[rev-vdW-DF2] outward diffusion of H at the Si-terminated hexagonal MoSi2(10-11) surface, 1.4 H atoms/nm², from its most stable site 2.15 to 4.3 Å deep to that up to 2.15 Å deep (remark: not checked against measurements; not the effective barrier, as the route passes a lower minimum that would trap the atom): ETS − EIS without zero-point energy = 0.12 eV
[rev-vdW-DF2] N penetration into NiSi(010) (Ni/Si termination), axes b < a < c, the most weakly bound atom of an adsorbed layer of 10.4 N atoms/nm² (6 per cell), with the others left on the surface, from its most stable site up to 2.15 Å deep to that 2.15 to 4.3 Å deep (remark: not checked against measurements; a host atom moved far off its site; metastable, as a structure with a displaced host atom lies lower; a whole plane shifted sideways, so it may depend on the slab's size; not the effective barrier, as the route passes a lower minimum that would trap the atom): ETS − EIS without zero-point energy = 1.57 eV